DFT results

## Zr$_{5}$TiN$_{6}$ (space group P-3m1, no. 164), Ti$_{\mathrm{Zr}}^{0}$ center (site 1 of 3), 36-atom cell
PBEsol results
density of states within about 0.4 eV of the Fermi level: 0.354 states/eV per atom